At the HSE06 with a spin-orbit shift level, the 2D heterostructure MoO3/Bi2Te2Se (remark: unreliable, as it has next to no gap) shows a theoretical band gap Eg of Bi2Te2Se of 0.506 eV and a theoretical band gap Eg of MoO3 of 3.037 eV.
At the HSE06 with a spin-orbit shift level, the 2D heterostructure HfS2/BiTeCl shows a theoretical band gap Eg of BiTeCl of 1.337 eV and a theoretical band gap Eg of HfS2 of 2.007 eV.
At the HSE06 with a spin-orbit shift level, PbFI on HfSe2 shows a theoretical band gap Eg of HfSe2 of 1.132 eV and a theoretical band gap Eg of PbFI of 2.692 eV.
According to HSE06 with a spin-orbit shift, the 2D heterostructure BiClTe/HfNCl has a theoretical band gap Eg of HfNCl of 3.373 eV and a theoretical band gap Eg of BiClTe of 1.337 eV.
According to HSE06 with a spin-orbit shift, the 2D heterostructure In2Se3-tet/PbI2 has a theoretical band gap Eg of PbI2 of 2.450 eV and a theoretical band gap Eg of In2Se3-tet of 1.504 eV.
According to HSE06 with a spin-orbit shift, SbI3 on BiOBr has a theoretical band gap Eg of BiOBr of 3.008 eV and a theoretical band gap Eg of SbI3 of 2.416 eV.
According to HSE06 with a spin-orbit shift, the 2D heterostructure WTeSe/Bi2Se3 (remark: unreliable, as it has next to no gap) has a theoretical band gap Eg of Bi2Se3 of 0.792 eV and a theoretical band gap Eg of WTeSe of 1.493 eV.
According to HSE06 with a spin-orbit shift, the 2D heterostructure MgAl2S4/BiBrTe has a theoretical band gap Eg of BiBrTe of 1.226 eV and a theoretical band gap Eg of MgAl2S4 of 3.018 eV.
According to HSE06 with a spin-orbit shift, the 2D heterostructure BiTeBr/BiTeI has a theoretical band gap Eg of BiTeI of 0.974 eV and a theoretical band gap Eg of BiTeBr of 1.226 eV.
According to HSE06 with a spin-orbit shift, the 2D heterostructure Bi2Te3/GeH (remark: unreliable, as it has next to no gap) has a theoretical band gap Eg of GeH of 1.952 eV and a theoretical band gap Eg of Bi2Te3 of 0.439 eV.
According to HSE06 with a spin-orbit shift, the 2D heterostructure BiTeBr/WSi2N4 (remark: unreliable, as it has next to no gap) has a theoretical band gap Eg of WSi2N4 of 2.730 eV and a theoretical band gap Eg of BiTeBr of 1.226 eV.
At the HSE06 with a spin-orbit shift level, the 2D heterostructure ZrNI/BiBrTe shows a theoretical band gap Eg of BiBrTe of 1.226 eV and a theoretical band gap Eg of ZrNI of 1.168 eV.
According to HSE06 with a spin-orbit shift, Bi2Se3 on SnS (remark: unreliable, as it has next to no gap) has a theoretical band gap Eg of SnS of 2.126 eV and a theoretical band gap Eg of Bi2Se3 of 0.792 eV.
At the HSE06 with a spin-orbit shift level, BiTeBr on PtSe2 shows a theoretical band gap Eg of PtSe2 of 1.741 eV and a theoretical band gap Eg of BiTeBr of 1.226 eV.
According to HSE06 with a spin-orbit shift, the 2D heterostructure SbI3/PbFI has a theoretical band gap Eg of PbFI of 2.692 eV and a theoretical band gap Eg of SbI3 of 2.416 eV.
At the HSE06 with a spin-orbit shift level, MoTe2 on BiBrTe shows a theoretical band gap Eg of BiBrTe of 1.226 eV and a theoretical band gap Eg of MoTe2 of 1.367 eV.